Simulation summary

crystal, space group, case, method, result
rhombohedral Zr19C16As4, R-3m, -, r2SCAN meta-GGA, V/N 14 A^3/atom
trigonal Ba2Y9B12, P321, -, r2SCAN+rVV10, formation energy from the elements -0.4 eV per atom
cubic Co2TaAl, Fm-3m, -, r2SCAN meta-GGA, bulk elastic modulus 215 GPa
Pb3O4, P42/mbc, -, HSE06 hybrid DFT, magnetization M 0.0 μB/atom
rhombohedral Cs2LaSb4O12Cl, R-3, -, r2SCAN+rVV10, formation energy from the elements -2.1 eV per atom
LiNbO3-type MgTiO3, R3c, -, r2SCAN meta-GGA, G 90 GPa; Young's modulus (Y) 230 GPa
CaSi2S5, Cmce, -, r2SCAN meta-GGA, V/N 25 A^3/atom
rhombohedral Sc8Hf6N9, R-3m, -, r2SCAN meta-GGA, formation energy from the elements -1.7 eV per atom
Mn5Ga2B2, Cmce, neutral Ga vacancy, r2SCAN meta-GGA, change in net magnetic moment per vacancy 0.28 Bohr magnetons
tetragonal ZnAl2GeN4, P-42m, -, r2SCAN meta-GGA, formation energy from the elements -0.9 eV per atom
tetragonal KLaVO4, P4/nmm, -, r2SCAN meta-GGA, V/N 14 A^3/atom
ScZr11N16, P-4, -, r2SCAN meta-GGA, V/N 11 A^3/atom